Simulation summary

r2SCAN ΔSCF on r2SCAN+rVV10 geometries predicts that a C atom (bonded to H and 2 C; one of 5 alike) of intact adsorbed PhSH on hydroxylated m-HfO2(-111) with terminal and bridging OH coverages of 2.3 and 2.3 nm⁻² (coverage 0.76 per nm²) (remark: not checked against measurements) has a core-level C 1s binding-energy shift (relative to C bonded to H and 2 C in gaseous PhSH, 1.39 and 1.39 Å from its heavy neighbours) of -0.62 eV, an initial-state part of the C 1s shift (relative to C bonded to H and 2 C in gaseous PhSH, 1.39 and 1.39 Å from its heavy neighbours) of 0.40 eV and a final-state (screening) part of the C 1s shift (relative to C bonded to H and 2 C in gaseous PhSH, 1.39 and 1.39 Å from its heavy neighbours) of -1.02 eV. hybrid DFT (HSE06) gives O at an interstitial site in amorphous In-Ga-Zn oxide (In:Ga:Zn = 3:2:1 at. ratio) (at a site where it rests at charge 0 as a peroxide ion, with O bonded to In at 2.14 Å, In at 2.14 Å, and O bonded to Zn at 1.96 Å, In at 2.24 Å, Zn at 2.30 Å, Fermi level at the conduction band minimum, against ½O2) (remark: a learned potential made the glass; not checked against measurements, and a related check on crystals missed; a single hole may be bound too weakly; one site in one model) a defect formation energy, q = -1 of 0.22 eV. r2SCAN-D4//ωB97X-D3(BJ) gives the reaction TiF4(CO)(g) + e⁻ → TiF4⁻(g) + CO(g) (remark: not checked against measurements) a thermodynamic energy threshold E_thr at 0 K of -1.01 eV. transition-state theory on r2SCAN+rVV10 gives a single Ru adatom on one layer of pseudomorphic Ag on Mo(110) (remark: not checked against measurements; the clean slab's structure differs between functionals; the added element's arrangement is assumed; the prefactor is assumed, and may be tenfold off) a single-path rate of place exchange between adatom and surface atom at 25 °C of 0.012 s⁻¹, a single-path rate of place exchange between adatom and surface atom at 100 °C of 8.8 s⁻¹, a single-path rate of place exchange between adatom and surface atom at 250 °C of 17000 s⁻¹ and a single-path rate of place exchange between adatom and surface atom at 400 °C of 1.1e+06 s⁻¹.